Simulation summary

| compound | system | theory | remark | quadrupole coupling C_Q of ¹⁷O [MHz] |
|---|---|---|---|---|
| InGaZnO4 quenched into the amorphous state at 270 K ps⁻¹ | O atom (bonded to 3 In at 2.09 to 2.23 Å), melt-quench model no. 4, without defects | HSE06 on r2SCAN geometries | such values missed their lab check; a learned potential made the glass | 3.92 |
| Ga2O3 in the amorphous phase | O atom (bonded to 3 Ga at 1.85 to 1.92 Å), melt-quench model no. 1, without defects | HSE06 on r2SCAN geometries | such values missed their lab check; a learned potential made the glass | 5.21 |